DFT results

rSCAN gives tetragonal Ni₃AlSi₂ (space group P4/mmm) (under an applied pressure of 2.5 GPa) a DOS near EF (about ±0.2 eV) of 0.234 states/eV per atom.

DFT-r2SCAN predicts that tetragonal FeCo₂PtN (space group P4/mmm) (under an applied pressure of 9 GPa) has a DOS near EF (about ±0.2 eV) of 0.514 states/eV per atom, a spin polarization ratio near the Fermi energy of -66.74 % and a maximum atom-resolved spin moment of 2.897 μ_B.

DFT-PBEsol predicts that tetragonal Hf₂InGe (space group P4/mmm) has a DOS near EF (about ±0.2 eV) of 0.392 states/eV per atom and a ⟨vF⟩ of 5.590 10⁵ m/s.

r2SCAN+SOC predicts that SrPdAuAsSb (space group P4/nmm) has a DOS near EF (about ±0.2 eV) of 0.336 states/eV per atom.

HSE12 gives Pd2Co3Pt2Ni (space group I-4m2) (on the lattice of Fe2Co3Pt2Ni) a DOS near EF (about ±0.2 eV) of 0.287 states/eV per atom, a spin polarization ratio near the Fermi energy of -30.43 % and a maximum atom-resolved spin moment of 2.427 μ_B.

vdW-DF-C09 gives hexagonal SrCuGa (space group P6₃/mmc) a DOS near EF (about ±0.2 eV) of 0.723 states/eV per atom.

HSE03 predicts that Y3ScGeBiS2 (space group Pm) has a DOS near EF (about ±0.2 eV) of 0.260 states/eV per atom.

PBEsol+SOC predicts that Pd3Co (space group P63/mmc) has a DOS near EF (about ±0.2 eV) of 1.420 states/eV per atom, a maximum atom-resolved spin moment of 2.102 μ_B and a max. abs. orbital moment on a single atom of 0.127 μ_B. When Pd3Co (phase not stated) is measured, the ordered moment is 2 μB (for Co, neutron diffraction).

vdW-DF-C09 predicts that Pd2Au3In3 (space group P-62m) has a DOS near EF (about ±0.2 eV) of 0.215 states/eV per atom.

rev-vdW-DF2 predicts that monoclinic TiTaS₂Se₂ (space group C2/m) has a DOS near EF (about ±0.2 eV) of 0.443 states/eV per atom.

DFT-HSE06 predicts that trigonal Fe₂In₃ (space group P-3m1) (+2% biaxial strain parallel to (0001), zero out-of-plane strain) has a DOS near EF (about ±0.2 eV) of 0.279 states/eV per atom, a spin polarization ratio near the Fermi energy of -0.37 %, a maximum atom-resolved spin moment of 3.079 μ_B, a total energy per atom referenced to zero strain of 10.57 meV/atom and a ⟨σ∥⟩ (tension positive) of 2.456 GPa.

DFT (LDA) predicts that orthorhombic CaMn₂O₃ (space group Cmmm) has a DOS near EF (about ±0.2 eV) of 0.442 states/eV per atom, a spin polarization ratio near the Fermi energy of -36.31 % and a maximum atom-resolved spin moment of 3.611 μ_B.

r2SCAN-L predicts that V3Ru3Ga2 (space group R3m) (remark: doubtful: the average over energy may be far from the value at the Fermi level itself, and can even change the other way) has a DOS near EF (about ±0.2 eV) of 0.619 states/eV per atom.

HISS predicts that monoclinic Fe₂Ir₄Cu₃ (space group C2/m) has a DOS near EF (about ±0.2 eV) of 0.388 states/eV per atom, a spin polarization ratio near the Fermi energy of -30.74 % and a maximum atom-resolved spin moment of 3.514 μ_B.

PBEsol+SOC gives FeCoSn4 (space group I422) a DOS near EF (about ±0.2 eV) of 0.739 states/eV per atom, a maximum atom-resolved spin moment of 1.167 μ_B and a max. abs. orbital moment on a single atom of 0.070 μ_B.

mBEEF predicts that monoclinic Y₂NiZn (space group P2₁/m) has a DOS near EF (about ±0.2 eV) of 0.853 states/eV per atom.

DFT-PBEsol gives cubic NaBi₂ (space group Fd-3m) (remark: doubtful: the k-mesh, or the interpolation on it, may be too coarse) a DOS near EF (about ±0.2 eV) of 0.308 states/eV per atom.

vdW-DF3-opt1 gives tetragonal PdNiAu₆ (space group I4/mmm) (biaxial ε∥ = +1%, (001) plane) a DOS near EF (about ±0.2 eV) of 0.452 states/eV per atom.

DFT-r2SCAN predicts that tetragonal SmSF (space group P4/nmm) (under an applied pressure of 12 GPa) has a DOS near EF (about ±0.2 eV) of 0.766 states/eV per atom, a spin polarization ratio near the Fermi energy of 99.75 % and a maximum atom-resolved spin moment of 4.944 μ_B.

DFT-r2SCAN gives rhombohedral Y₂Ru₃Cu (space group R-3m) a DOS near EF (about ±0.2 eV) of 0.990 states/eV per atom.

DFT-r2SCAN predicts that monoclinic La₃LuTe₂SeS (space group Pm) has a DOS near EF (about ±0.2 eV) of 0.357 states/eV per atom.

WC predicts that tetragonal PbGa₂ (space group I4/mmm) has a DOS near EF (about ±0.2 eV) of 0.469 states/eV per atom.

DFT-HSE06 predicts that WRuCo (space group P63/mmc) has a DOS near EF (about ±0.2 eV) of 0.340 states/eV per atom.

DFT-PBEsol gives rhombohedral LuMoN₂ (space group R-3m) a DOS near EF (about ±0.2 eV) of 0.380 states/eV per atom and a ⟨vF⟩ of 4.647 10⁵ m/s.